| Formula | System | Method | Remark | Result |
|---|---|---|---|---|
| amorphous In-Ga-Zn oxide (In:Ga:Zn = 1:3:2) | O atom (bonded to 2 Ga and 1 Zn; 3.38 Å from the defect) at interstitial H (charge -1; as a hydroxyl; nearest metals Ga at 2.3 Å, Zn at 2.5 Å, Zn at 3.0 Å, In at 3.2 Å and Zn at 3.4 Å) | r2SCAN | not checked against measurements; a learned potential made the glass; metals trap two of the electrons, and in HSE06 such forms are almost never as stable as charge +1; without the cell's charged background, about 0.2 eV higher per unit of positive charge; with the core hole its sign may differ | initial-state O 1s core-level shift (CLS) from the mean O binding energy in the defect-free film 0.30 eV; initial-state oxygen 1s core-electron binding energy minus that of the same atom without the defect 0.03 eV |
| amorphous In-Ga-Zn-O (In:Ga:Zn = 3:2:1) | O atom (bonded to 2 In and 1 Ga; 3.47 Å from the defect) at interstitial H (charge +1; as a hydroxyl; nearest metals Ga at 2.4 Å, Zn at 2.7 Å, In at 2.7 Å, Ga at 2.8 Å and In at 3.2 Å) | r2SCAN | not checked against measurements; a learned potential made the glass; without the cell's charged background, about 0.2 eV higher per unit of positive charge; with the core hole its sign may differ | initial-state O 1s core-level shift (CLS) from the mean O binding energy in the defect-free film -0.15 eV; initial-state oxygen 1s core-electron binding energy minus that of the same atom without the defect 0.11 eV |
| amorphous In-Ga oxide (In:Ga = 1:2) | O atom (bonded to 3 In and 1 Ga; 3.09 Å from the defect) at an O vacancy with two H 3.5 and 4.1 Å away (charge 0; as two H on metals; the missing O was bonded to 1 In and 2 Ga; the metals nearest to the vacant site are Ga at 2.0 Å, In at 2.0 Å, Ga at 2.3 Å, In at 3.0 Å and In at 3.5 Å) | r2SCAN | not checked against measurements; a learned potential made the glass; with the core hole its sign may differ | initial-state O 1s core-level shift (CLS) from the mean O binding energy in the defect-free film 0.20 eV; initial-state oxygen 1s core-electron binding energy minus that of the same atom without the defect -0.02 eV |
| amorphous In-Ga-Zn-O (In:Ga:Zn = 1:2:1) | O atom (bonded to 2 Ga and 1 Zn; 3.86 Å from the defect) at an O vacancy holding one H (charge -1; as H on metal; the missing O was bonded to 1 In and 2 Zn; nearest metals Zn at 1.7 Å, Zn at 1.9 Å, In at 2.3 Å, Ga at 3.3 Å and Ga at 3.7 Å) | r2SCAN | not checked against measurements; a learned potential made the glass; metals trap two of the electrons, and in HSE06 such forms are almost never as stable as charge +1; without the cell's charged background, about 0.2 eV higher per unit of positive charge; with the core hole its sign may differ | initial-state O 1s core-level shift (CLS) from the mean O binding energy in the defect-free film 0.06 eV; initial-state oxygen 1s core-electron binding energy minus that of the same atom without the defect -0.06 eV |
| amorphous In-Ga-Zn-O (In:Ga:Zn = 4:1:1) | O atom (bonded to 4 In; 2.88 Å from the defect) at an O vacancy (charge 0; the missing O was bonded to 2 In and 1 Ga; nearest metals Ga at 1.6 Å, In at 1.8 Å, In at 2.5 Å, In at 3.3 Å and In at 3.5 Å) | r2SCAN | not checked against measurements; a learned potential made the glass; with the core hole its sign may differ | initial-state O 1s core-level shift (CLS) from the mean O binding energy in the defect-free film 0.14 eV; initial-state oxygen 1s core-electron binding energy minus that of the same atom without the defect -0.03 eV |
| non-crystalline InGaZnO₄ | O atom (bonded to 1 In and 3 Zn; 3.47 Å from the defect) at an O vacancy holding one H (charge -1; as H on metal; the missing O was bonded to 2 Ga and 1 Zn; nearest metals Ga at 1.4 Å, Zn at 1.9 Å, Ga at 2.3 Å, Ga at 3.0 Å and Zn at 3.4 Å) | r2SCAN | not checked against measurements; a learned potential made the glass; it may ionize in a larger cell; metals trap two of the electrons, and in HSE06 such forms are almost never as stable as charge +1; without the cell's charged background, about 0.2 eV higher per unit of positive charge; with the core hole its sign may differ | initial-state O 1s core-level shift (CLS) from the mean O binding energy in the defect-free film 0.04 eV; initial-state oxygen 1s core-electron binding energy minus that of the same atom without the defect -0.29 eV |
| amorphous In-Ga-Zn oxide (In:Ga:Zn = 3:1:1) | O atom (bonded to 3 In; 3.35 Å from the defect) at interstitial H (charge +1; as a hydroxyl; nearest metals In at 2.5 Å, Ga at 2.6 Å, Zn at 2.6 Å, In at 2.6 Å and In at 2.7 Å) | r2SCAN | not checked against measurements; a learned potential made the glass; without the cell's charged background, about 0.2 eV higher per unit of positive charge; with the core hole its sign may differ | initial-state O 1s core-level shift (CLS) from the mean O binding energy in the defect-free film -0.02 eV; initial-state oxygen 1s core-electron binding energy minus that of the same atom without the defect 0.12 eV |
| amorphous ternary oxide containing gallium and zinc in a mole ratio of 5 to 1 | O atom (neighbours Ga at 1.82 Å (which has 4 O), Ga at 1.90 Å (3 O), Zn at 1.98 Å (4 O); 2.97 Å from the defect) at an O vacancy with one H 2.1 Å away (charge -1; as H on metal; the missing O was bonded to 3 Ga; the metals nearest to the vacant site are Ga at 1.5 Å, Ga at 1.6 Å, Ga at 2.1 Å, Ga at 3.2 Å and Zn at 3.3 Å) | r2SCAN | not checked against measurements; a learned potential made the glass; metals trap two of the electrons; without the cell's charged background, about 0.2 eV higher per unit of positive charge; with the core hole its sign may differ | initial-state O 1s core-level shift (CLS) from the mean O binding energy in the defect-free film -0.22 eV; initial-state oxygen 1s core-electron binding energy minus that of the same atom without the defect -0.66 eV |
| amorphous In-Ga-Zn-O (In:Ga:Zn = 1:1:2) | O atom (bonded to 1 In, 1 Ga and 1 Zn; 2.83 Å from the defect) at interstitial H (charge -1; as a hydroxyl; nearest metals Ga at 2.3 Å, Zn at 2.4 Å, In at 3.0 Å, Ga at 3.1 Å and In at 3.1 Å) | r2SCAN | not checked against measurements; a learned potential made the glass; it may ionize in a larger cell; metals trap two of the electrons, and in HSE06 such forms are almost never as stable as charge +1; without the cell's charged background, about 0.2 eV higher per unit of positive charge; with the core hole its sign may differ | initial-state O 1s core-level shift (CLS) from the mean O binding energy in the defect-free film -0.39 eV; initial-state oxygen 1s core-electron binding energy minus that of the same atom without the defect -0.22 eV |
| amorphous ternary oxide containing indium and zinc in a mole ratio of 1 to 2 | O atom (bonded to 1 In and 3 Zn; 3.51 Å from the defect) at interstitial H (charge -1; as a hydroxyl; nearest metals Zn at 2.2 Å, Zn at 2.5 Å, Zn at 2.6 Å, In at 2.8 Å and In at 2.9 Å) | r2SCAN | not checked against measurements; a learned potential made the glass; it may ionize in a larger cell; metals trap two of the electrons, and in HSE06 such forms are almost never as stable as charge +1; without the cell's charged background, about 0.2 eV higher per unit of positive charge; with the core hole its sign may differ | initial-state O 1s core-level shift (CLS) from the mean O binding energy in the defect-free film -0.07 eV; initial-state oxygen 1s core-electron binding energy minus that of the same atom without the defect 0.07 eV |
| amorphous ternary oxide containing gallium and zinc in a mole ratio of 1 to 5 | O atom (bonded to 4 Zn; 3.98 Å from the defect) at interstitial H (charge -1; as a hydroxyl; nearest metals Zn at 2.3 Å, Zn at 2.3 Å, Zn at 2.4 Å, Zn at 2.6 Å and Zn at 2.9 Å) | r2SCAN | not checked against measurements; a learned potential made the glass; it may ionize in a larger cell; metals trap two of the electrons, and in HSE06 such forms are almost never as stable as charge +1; includes a lasting rearrangement of the glass; without the cell's charged background, about 0.2 eV higher per unit of positive charge; with the core hole its sign may differ | initial-state O 1s core-level shift (CLS) from the mean O binding energy in the defect-free film 0.07 eV; initial-state oxygen 1s core-electron binding energy minus that of the same atom without the defect 0.17 eV |
| amorphous Ga-Zn oxide (Ga:Zn = 1:2) | O atom (bonded to 1 Ga and 2 Zn; 3.33 Å from the defect) at an O vacancy (charge +2; the missing O was bonded to 2 Ga and 1 Zn; nearest metals Zn at 2.8 Å, Ga at 2.9 Å, Ga at 3.0 Å, Zn at 3.0 Å and Ga at 3.3 Å) | r2SCAN | not checked against measurements; a learned potential made the glass; includes a lasting rearrangement of the glass; without the cell's charged background, about 0.2 eV higher per unit of positive charge; with the core hole its sign may differ | initial-state O 1s core-level shift (CLS) from the mean O binding energy in the defect-free film 0.23 eV; initial-state oxygen 1s core-electron binding energy minus that of the same atom without the defect 0.20 eV |
| amorphous ternary oxide containing indium and gallium in a mole ratio of 1 to 1 | O atom (bonded to 2 In and 1 Ga; 3.37 Å from the defect) at an O vacancy (charge 0; the missing O was bonded to 3 Ga; nearest metals Ga at 1.4 Å, Ga at 1.9 Å, Ga at 2.3 Å, In at 3.4 Å and Ga at 3.7 Å) | r2SCAN | not checked against measurements; a learned potential made the glass; with the core hole its sign may differ | initial-state O 1s core-level shift (CLS) from the mean O binding energy in the defect-free film 0.07 eV; initial-state oxygen 1s core-electron binding energy minus that of the same atom without the defect -0.38 eV |
| amorphous ternary oxide containing gallium and zinc in a mole ratio of 2 to 1 | O atom (bonded to 1 Ga and 2 Zn; 3.25 Å from the defect) at an O vacancy with one H 2.8 Å away (charge -1; as H on metal; the missing O was bonded to 2 Ga and 1 Zn; the metals nearest to the vacant site are Ga at 1.5 Å, Ga at 1.5 Å, Zn at 2.6 Å, Ga at 3.5 Å and Zn at 3.5 Å) | r2SCAN | not checked against measurements; a learned potential made the glass; metals trap two of the electrons; without the cell's charged background, about 0.2 eV higher per unit of positive charge; with the core hole its sign may differ | initial-state O 1s core-level shift (CLS) from the mean O binding energy in the defect-free film -0.47 eV; initial-state oxygen 1s core-electron binding energy minus that of the same atom without the defect 0.31 eV |
| amorphous In-Ga-Zn oxide (In:Ga:Zn = 1:4:1) | O atom (neighbours Ga at 1.95 Å (which has 4 O), Ga at 2.02 Å (5 O), Zn at 2.03 Å (4 O), Ga at 2.09 Å (5 O); 2.08 Å from the defect) at an O vacancy holding one H (charge -1; as H on metal; the missing O was bonded to 1 In, 1 Ga and 2 Zn; nearest metals Zn at 1.9 Å, Zn at 2.0 Å, Ga at 2.2 Å, In at 2.2 Å and Ga at 3.4 Å) | r2SCAN | not checked against measurements; a learned potential made the glass; metals trap two of the electrons, and in HSE06 such forms are almost never as stable as charge +1; includes a lasting rearrangement of the glass; without the cell's charged background, about 0.2 eV higher per unit of positive charge; with the core hole its sign may differ | initial-state O 1s core-level shift (CLS) from the mean O binding energy in the defect-free film 1.17 eV; initial-state oxygen 1s core-electron binding energy minus that of the same atom without the defect 0.77 eV |
| amorphous In-Ga-Zn oxide (In:Ga:Zn = 1:3:6) | O atom (neighbours Zn at 1.85 Å (which has 3 O), Zn at 2.03 Å (4 O), Zn at 2.07 Å (4 O), In at 2.18 Å (5 O)), defect-free, quenched sample 8 | r2SCAN | not checked against measurements; a learned potential made the glass | initial-state O 1s core-level shift (CLS) from the mean O binding energy in the defect-free film 0.08 eV |
| amorphous ternary oxide containing gallium and zinc in a mole ratio of 1 to 1 | O atom (bonded to 1 Ga and 2 Zn; to 2 Ga and 2 Zn without the defect; 1.90 Å from the defect) at an O vacancy (charge +2; the missing O was bonded to 2 Ga and 1 Zn; nearest metals Ga at 1.9 Å, Zn at 2.0 Å, Ga at 2.7 Å, Ga at 3.3 Å and Zn at 3.4 Å) | r2SCAN | not checked against measurements; a learned potential made the glass; without the cell's charged background, about 0.2 eV higher per unit of positive charge; with the core hole its sign may differ | initial-state O 1s core-level shift (CLS) from the mean O binding energy in the defect-free film 0.34 eV; initial-state oxygen 1s core-electron binding energy minus that of the same atom without the defect 0.34 eV |
| amorphous ternary oxide containing indium and gallium in a mole ratio of 2 to 1 | O atom (bonded to 3 In and 1 Ga; 3.83 Å from the defect) at an O vacancy holding one H (charge -1; as H on metal; the missing O was bonded to 1 In and 2 Ga; nearest metals In at 1.7 Å, Ga at 1.9 Å, Ga at 2.4 Å, In at 3.2 Å and Ga at 3.4 Å) | r2SCAN | not checked against measurements; a learned potential made the glass; it may ionize in a larger cell; metals trap two of the electrons, and in HSE06 such forms are almost never as stable as charge +1; without the cell's charged background, about 0.2 eV higher per unit of positive charge; with the core hole its sign may differ | initial-state O 1s core-level shift (CLS) from the mean O binding energy in the defect-free film 0.29 eV; initial-state oxygen 1s core-electron binding energy minus that of the same atom without the defect 0.18 eV |
| amorphous ternary oxide containing indium and zinc in a mole ratio of 1 to 1 | O atom (bonded to 3 In and 1 Zn; 3.68 Å from the defect) at interstitial H (charge -1; as a hydroxyl; nearest metals Zn at 2.4 Å, Zn at 2.5 Å, Zn at 2.8 Å, Zn at 2.8 Å and Zn at 2.8 Å) | r2SCAN | not checked against measurements; a learned potential made the glass; it may ionize in a larger cell; metals trap two of the electrons, and in HSE06 such forms are almost never as stable as charge +1; without the cell's charged background, about 0.2 eV higher per unit of positive charge; with the core hole its sign may differ | initial-state O 1s core-level shift (CLS) from the mean O binding energy in the defect-free film 0.24 eV; initial-state oxygen 1s core-electron binding energy minus that of the same atom without the defect -0.29 eV |
| amorphous In-Ga-Zn-O (In:Ga:Zn = 1:1:4) | O atom (bonded to 4 Zn; 2.92 Å from the defect) at interstitial H (charge -1; as a hydroxyl; nearest metals Zn at 2.3 Å, Zn at 2.5 Å, Zn at 2.5 Å, Zn at 2.6 Å and Ga at 2.9 Å) | r2SCAN | not checked against measurements; a learned potential made the glass; it may ionize in a larger cell; metals trap two of the electrons, and in HSE06 such forms are almost never as stable as charge +1; includes a lasting rearrangement of the glass; without the cell's charged background, about 0.2 eV higher per unit of positive charge; with the core hole its sign may differ | initial-state O 1s core-level shift (CLS) from the mean O binding energy in the defect-free film 0.17 eV; initial-state oxygen 1s core-electron binding energy minus that of the same atom without the defect -0.09 eV |
| amorphous In-Ga-Zn-O (In:Ga:Zn = 2:3:1) | O atom (bonded to 2 In and 1 Ga; 3.54 Å from the defect) at an O vacancy holding one H (charge -1; as H on metal; the missing O was bonded to 1 In, 2 Ga and 1 Zn; nearest metals Zn at 1.6 Å, Ga at 2.0 Å, Ga at 2.1 Å, In at 2.5 Å and Ga at 2.9 Å) | r2SCAN | not checked against measurements; a learned potential made the glass; it may ionize in a larger cell; metals trap two of the electrons, and in HSE06 such forms are almost never as stable as charge +1; without the cell's charged background, about 0.2 eV higher per unit of positive charge; with the core hole its sign may differ | initial-state O 1s core-level shift (CLS) from the mean O binding energy in the defect-free film -0.58 eV; initial-state oxygen 1s core-electron binding energy minus that of the same atom without the defect -0.31 eV |
| amorphous Ga2O3 | O atom (bonded to 3 Ga; 2.74 Å from the defect) at interstitial H (charge -1; as a hydroxyl; nearest metals Ga at 2.4 Å, Ga at 2.5 Å, Ga at 2.8 Å, Ga at 3.0 Å and Ga at 3.0 Å) | r2SCAN | not checked against measurements; a learned potential made the glass; metals trap two of the electrons; includes a lasting rearrangement of the glass; without the cell's charged background, about 0.2 eV higher per unit of positive charge; with the core hole its sign may differ | initial-state O 1s core-level shift (CLS) from the mean O binding energy in the defect-free film 0.06 eV; initial-state oxygen 1s core-electron binding energy minus that of the same atom without the defect -0.45 eV |